First-principles data

Calculations on electrons in LaTiGe3 in P6_3/mmc with HSE06 with spin–orbit coupling yield a maximum PF/τ at room temperature of 2.3 ×10¹⁰ W/(m K² s), a maximum PF/τ at 600 K of 5.2 ×10¹⁰ W/(m K² s) and a maximum PF/τ at 900 K of 7.5 ×10¹⁰ W/(m K² s).
Calculations on electrons in CuInTiS4 in Imma with r2SCAN with spin–orbit coupling (remark: The undoped crystal's own electrons and holes change the coefficient by 10 μV/K or more up to 10¹⁹ per cm³ at 300 K, up to 10²⁰ at 600 K and up to 10²⁰ at 900 K, and the second set's often at heavier doping and lower temperature too. Those values, of which some even have their sign reversed, hang on the gap, and on giving electrons and holes the same relaxation time. r2SCAN can close a real gap. HSE06 gives these bands a gap of 0.58 eV) yield a maximum PF/τ at room temperature of 5.3 ×10¹⁰ W/(m K² s), a maximum PF/τ at 600 K of 13 ×10¹⁰ W/(m K² s) and a maximum PF/τ at 900 K of 18 ×10¹⁰ W/(m K² s).
Calculations on holes in BiCuSF2 in Cmcm with r2SCAN with spin–orbit coupling yield a maximum PF/τ at room temperature of 12 ×10¹⁰ W/(m K² s), a maximum PF/τ at 600 K of 29 ×10¹⁰ W/(m K² s) and a maximum PF/τ at 900 K of 36 ×10¹⁰ W/(m K² s).
With r2SCAN with spin–orbit coupling, we obtain for electrons in NH4Ge3O4(BO4) in P-1 a maximum PF/τ at room temperature of 2.9 ×10¹⁰ W/(m K² s), a maximum PF/τ at 600 K of 7.9 ×10¹⁰ W/(m K² s) and a maximum PF/τ at 900 K of 14 ×10¹⁰ W/(m K² s).